We ran optB86b-vdW on r2SCAN geometries on an Au-on-Ir substitution (AuIr) in IrO2 (space group P4_2/mnm, tetragonal) (element-rich limits at μi = μi(pure element) or where a vacancy formation energy reaches zero, other compounds neglected) (remark: not checked against measurements) and found that its solution energy of Au under Ir-rich conditions, relative to bulk Au is 3.37 eV and its solution energy of Au under O-rich conditions, relative to bulk Au is 0.53 eV. We ran DFT (r2SCAN) on argon trapped by the nitrogen vacancy in HfN (space group Fm-3m, cubic) (Ar with 6 Hf and 12 N neighbors, including vacancy formation, chemical potentials from gaseous Ar and pure N) (remark: not checked against measurements) and found that its heat of solution without zero-point correction is 13.34 eV and its ZPE-corrected solution energy is 13.38 eV. We ran DFT (r2SCAN) on the Si interstitial (Si_i) in TaTiN2 (space group I4_1/amd, tetragonal) (ordered alloy) (remark: not checked against measurements; it pushes an atom of N off its site) and found that its E_sol(Si) vs. bulk Si is 7.92 eV. We ran PBEsol on r2SCAN geometries on a Pt-on-N substitution (PtN) in NbN (space group P-6m2, hexagonal) (remark: not checked against measurements) and found that its E_sol(Pt) vs. bulk Pt and N2 is 9.35 eV. We ran PBEsol on r2SCAN geometries on an Os-on-vanadium substitution (Os_V) in VN (space group P-6m2, hexagonal) (remark: not checked against measurements) and found that its heat of solution of osmium (references: bulk Os and bulk V) is 3.68 eV. When Br trapped at a vacancy of N in TaN (space group P-62m) (Br next to 5 Ta and 6 N, including the vacancy's formation, Br taken from Br2 gas, removed N referred to the pure element) is calculated with DFT (r2SCAN) (remark: not checked against measurements), the heat of solution without zero-point correction is 9.22 eV and the ZPE-corrected solution energy is 9.27 eV. When a Sc-on-Mo substitution (ScMo) in Mo2C (space group Pbcn, orthorhombic) is calculated with RPBE on r2SCAN geometries (remark: not checked against measurements), the heat of solution of scandium (references: bulk Sc and bulk Mo) is -0.80 eV. We ran optB86b-vdW on r2SCAN geometries on the Nb interstitial (Nb_i) in HfC (space group Fm-3m, cubic) (remark: not checked against measurements) and found that its E_sol(Nb) vs. bulk Nb is 9.82 eV. When an In-on-Mo substitution (InMo) in MoSi2 (space group I4/mmm, tetragonal) (element-rich limits at μi = μi(pure element) or where a vacancy formation energy reaches zero, other compounds neglected) is calculated with RPBE on r2SCAN geometries (remark: not checked against measurements; may not be converged with the cell's size), the solution energy of In under Mo-rich conditions, relative to bulk In is 5.32 eV and the solution energy of In under Si-rich conditions, relative to bulk In is 3.94 eV. When the Ir interstitial (Ir_i) in AlTa2C (space group P6_3/mmc, hexagonal) is calculated with DFT (r2SCAN) (remark: not checked against measurements), the E_sol(Ir) vs. bulk Ir is 0.42 eV. When a Zr-on-Al substitution (ZrAl) in AlIr (space group Pm-3m, cubic) is calculated with optB86b-vdW on r2SCAN geometries (remark: not checked against measurements; a structure wasn't relaxed in its final electronic state), the heat of solution of zirconium (references: bulk Zr and bulk Al) is 0.82 eV. When a Mn-on-vanadium substitution (Mn_V) in AlV2C (space group P6_3/mmc, hexagonal) is calculated with RPBE on r2SCAN geometries (remark: not checked against measurements), the heat of solution of manganese (references: bulk Mn and bulk V) is 0.93 eV. When a Ni-on-Al substitution (NiAl) in AlSc (space group Pm-3m, cubic) is calculated with PBEsol on r2SCAN geometries (remark: not checked against measurements), the heat of solution of nickel (references: bulk Ni and bulk Al) is 0.31 eV. We ran r2SCAN+rVV10 on rescaled r2SCAN geometries on bromine trapped by the nickel vacancy in Ni2Si (space group Pnma, orthorhombic) (the inequivalent Ni site giving the lowest value, Br bonded to 9 Ni and 1 Si, one Si displaced from its own site to one of the Ni sites, inclusive of vacancy creation, Br extracted from HBr liberating H2, removed Ni referred to pure Ni) (remark: not checked against measurements) and found that its heat of solution without zero-point correction is 6.15 eV and its E_sol incl. r2SCAN ZPE is 6.16 eV. When a K-on-Ta substitution (KTa) in Ta2C (space group P-3m1, trigonal) (element-rich limits at μi = μi(pure element) or where a vacancy formation energy reaches zero, other compounds neglected) is calculated with RPBE on r2SCAN geometries (remark: not checked against measurements), the solution energy of K under Ta-rich conditions, relative to bulk K is 7.83 eV and the solution energy of K under C-rich conditions, relative to bulk K is 6.84 eV. When the vanadium interstitial in TaSi2 (space group P6_222, hexagonal) is calculated with DFT (r2SCAN) (remark: not checked against measurements), the E_sol(V) vs. bulk V is 3.68 eV.